Computed values

Q: What does RPBE//r²SCAN+rVV10 give for a neutral Zn atom on Ga's site in clean (110) surface of GaAs strained in-plane by −3.0% (A = 1.27 nm² per surface cell) (remark: r2SCAN+rVV10 missed its lab check)?
A: The surface segregation energy referenced to layer 6, negative if favored is -0.02 eV, the segregation energy, 6th atomic layer → 2nd atomic layer (negative = favourable) is -0.05 eV, the 6th-to-3rd-layer segregation energy, negative when segregation is favoured is 0.04 eV and the segregation energy from the sixth to the fourth atomic layer, negative if favourable is 0.00 eV.

Task: estimate the rev-vdW-DF2//r²SCAN+rVV10 result for a neutral N atom on Si's site in Cl-covered Si(110) (1.25 nm² cell) (remark: r2SCAN+rVV10 missed its lab check; includes a rearrangement of the surface; includes the strain of a crowded layer; other bonds change too; the dopant has lost some of that site's bonds).
Answer: surface segregation energy referenced to layer 6, negative if favored -0.84 eV

Q: What does RPBE//r²SCAN+rVV10 give for a neutral Ge atom on Ga's site in bare GaSb(110) (A = 1.58 nm² per surface cell) (remark: r2SCAN+rVV10 missed its lab check)?
A: The surface segregation energy referenced to layer 6, negative if favored is -0.45 eV, the segregation energy, 6th atomic layer → 2nd atomic layer (negative = favourable) is -0.09 eV, the 6th-to-3rd-layer segregation energy, negative when segregation is favoured is -0.11 eV and the segregation energy from the sixth to the fourth atomic layer, negative if favourable is -0.02 eV.

Task: estimate the r²SCAN+rVV10 result for a neutral S atom on Si's site in Cl-covered Si(110) (1.25 nm² cell) (remark: this method missed its lab check; includes a rearrangement of the surface; includes the strain of a crowded layer; other bonds change too; the dopant has lost some of that site's bonds).
Answer: surface segregation energy referenced to layer 6, negative if favored -0.53 eV